Simulation summary

According to DFT-PBEsol, monoclinic BiLa₄O₂₁Rb₃Ta₄Ti (P2₁/m, #11) has a density of 6.36 g/cm³ and an energy above competing phases of 58 meV/atom.
At the DFT-r2SCAN level, tetragonal O₁₆Pb₁₅Tc (I4mm, #107) shows a density of 8.50 g/cm³, an energy above competing phases of 49 meV/atom and a cohesive energy of 4.14 eV/atom.